Calculated properties

TaNb₅C₆ (tantalum niobium carbide) [C2/m] by r²SCAN -> width of the hyperbolic range of photon energy 0.00 eV, chroma C* 13, lightness L* 72, redness a* 3, yellowness b* 13, least plasma energy over polarisations 6.76 eV
La₂Sc₃S₆ (lanthanum scandium sulfide) [C2/m] by r²SCAN -> width of the hyperbolic range of photon energy 0.00 eV, chroma C* 9, lightness L* 38, redness a* 8, yellowness b* -4, least plasma energy over polarisations 3.60 eV
YCu3Ga2 [P6/mmm] by r²SCAN -> width of the hyperbolic range of photon energy 0.00 eV, chroma C* 10, lightness L* 77, redness a* 0.00, yellowness b* 10, least plasma energy over polarisations 5.05 eV
Fe₂BiO (iron bismuth oxide) [I4₁/amd] by r²SCAN -> width of the hyperbolic range of photon energy 0.00 eV, chroma C* 4, lightness L* 80, redness a* 1, yellowness b* -4, least plasma energy over polarisations 1.50 eV
BaTi₅N₆ (barium titanium nitride) [P4/nmm] by r²SCAN -> width of the hyperbolic range of photon energy 0.48 eV, chroma C* 22, lightness L* 58, redness a* 21, yellowness b* 6, least plasma energy over polarisations 0.19 eV
Li4Bi3 [P4/mmm] by r²SCAN -> width of the hyperbolic range of photon energy 0.00 eV, chroma C* 39, lightness L* 89, redness a* -7, yellowness b* 39, least plasma energy over polarisations 5.51 eV
intermetallic Li₂PtIn [F4̄3m] by r²SCAN -> width of the hyperbolic range of photon energy 0.00 eV, chroma C* 21, lightness L* 89, redness a* -4, yellowness b* 20, least plasma energy over polarisations 7.21 eV
intermetallic Pd₃CuZn₅ [C2/m] by r²SCAN -> width of the hyperbolic range of photon energy 0.00 eV, chroma C* 22, lightness L* 83, redness a* 3, yellowness b* 21, least plasma energy over polarisations 5.80 eV
HfNb₃S₈ (hafnium niobium sulfide) [P2/m] by r²SCAN -> width of the hyperbolic range of photon energy 0.24 eV, chroma C* 18, lightness L* 68, redness a* 3, yellowness b* 17, least plasma energy over polarisations 1.20 eV
Ba2Pb5Te2 [P4/nmm] by r²SCAN -> width of the hyperbolic range of photon energy 0.48 eV, chroma C* 2, lightness L* 77, redness a* -2, yellowness b* 0.0, least plasma energy over polarisations 0.17 eV
NdAl2C2 [P-3m1] by r²SCAN -> width of the hyperbolic range of photon energy 1.05 eV, chroma C* 5, lightness L* 58, redness a* 2, yellowness b* -4, least plasma energy over polarisations 1.95 eV
Ga8Ge [Fmmm] by r²SCAN -> width of the hyperbolic range of photon energy 0.00 eV, chroma C* 1, lightness L* 95, redness a* 0.00, yellowness b* 0.0, least plasma energy over polarisations 9.03 eV
Mg3Cu8Sn [R3m] by r²SCAN -> width of the hyperbolic range of photon energy 0.00 eV, chroma C* 3, lightness L* 86, redness a* 0.00, yellowness b* 3, least plasma energy over polarisations 5.06 eV
Al₂WN₃ (aluminum tungsten nitride) [P3m1] by r²SCAN -> width of the hyperbolic range of photon energy 0.15 eV, chroma C* 6, lightness L* 58, redness a* 0.00, yellowness b* -6, least plasma energy over polarisations 0.04 eV
intermetallic Na₅Cd₁₂In₁₂ [I4̄3m] by r²SCAN -> width of the hyperbolic range of photon energy 0.00 eV, chroma C* 0.0, lightness L* 92, redness a* 0.00, yellowness b* 0.0, least plasma energy over polarisations 3.51 eV
ordered Cs₀.₅Na₀.₅Fe₂As₂ [P4/mmm] by r²SCAN -> width of the hyperbolic range of photon energy 0.32 eV, chroma C* 6, lightness L* 62, redness a* 4, yellowness b* -5, least plasma energy over polarisations 0.20 eV
Pt₇S₈ (platinum sulfide) [Pmmm] by r2SCAN+rVV10 -> width of the hyperbolic range of photon energy 0.00 eV, chroma C* 2, lightness L* 69, redness a* 0.00, yellowness b* -2, least plasma energy over polarisations 1.20 eV
intermetallic TaVRe₂ [Fm3̄m] by r²SCAN -> width of the hyperbolic range of photon energy 0.00 eV, chroma C* 1, lightness L* 78, redness a* 1, yellowness b* 0.0, least plasma energy over polarisations 3.79 eV
intermetallic SrMg₃Ag₂ [P6/mmm] by r²SCAN -> width of the hyperbolic range of photon energy 0.00 eV, chroma C* 5, lightness L* 90, redness a* -1, yellowness b* 5, least plasma energy over polarisations 5.24 eV
Ca2LaY5Te8 [C2/m] by r2SCAN+rVV10 -> width of the hyperbolic range of photon energy 0.00 eV, chroma C* 22, lightness L* 41, redness a* 21, yellowness b* -8, least plasma energy over polarisations 3.96 eV
Li2BaY2Sc2Te6 [R-3m] by r²SCAN -> width of the hyperbolic range of photon energy 0.43 eV, chroma C* 20, lightness L* 40, redness a* 13, yellowness b* -15, least plasma energy over polarisations 0.59 eV
SbTe [P3̄m1] by r2SCAN+rVV10 -> width of the hyperbolic range of photon energy 0.00 eV, chroma C* 3, lightness L* 88, redness a* 1, yellowness b* -3, share of sunlight that a flat surface absorbs 32 %
intermetallic Na₄SrPd [Cmcm] by r²SCAN -> width of the hyperbolic range of photon energy 0.00 eV, chroma C* 11, lightness L* 87, redness a* 0.00, yellowness b* 11, least plasma energy over polarisations 3.69 eV
CaMgAu4 [F-43m] by r²SCAN -> width of the hyperbolic range of photon energy 0.00 eV, chroma C* 14, lightness L* 83, redness a* -7, yellowness b* 12, least plasma energy over polarisations 5.30 eV
PtTe₆ (platinum telluride) [R3̄] by r2SCAN+rVV10 -> width of the hyperbolic range of photon energy 0.00 eV, chroma C* 2, lightness L* 92, redness a* 0.00, yellowness b* 2, least plasma energy over polarisations 5.59 eV
Mg₅HgSi (magnesium mercury silicide) [P4/mmm] by r²SCAN -> width of the hyperbolic range of photon energy 0.00 eV, chroma C* 6, lightness L* 83, redness a* -2, yellowness b* -6, least plasma energy over polarisations 3.42 eV
Mo₆O₃Br₈ [Pm3̄m] by r²SCAN -> width of the hyperbolic range of photon energy 0.00 eV, chroma C* 12, lightness L* 61, redness a* -5, yellowness b* -11, least plasma energy over polarisations 1.18 eV
SrAl3 [R-3m] by r²SCAN -> width of the hyperbolic range of photon energy 0.00 eV, chroma C* 0.0, lightness L* 85, redness a* 0.00, yellowness b* 0.0, least plasma energy over polarisations 3.84 eV